Computed values

Task: estimate the PBEsol result for Nb₂VSnO₈ (Imm2).
Answer: average volume per atom 11.5 Å³ per atom

Task: estimate the PBE+D3(BJ) result for nitrogen on the sulfur site in In₂SeS (P6̄m2) (1 in 8) (remark: doubtful: the moment doesn't fit the electron count, so bands are partly filled on this k-mesh).
Answer: M_tot per cell 0.799 Bohr magnetons and largest single-site spin moment (m_max) 0.237 Bohr magnetons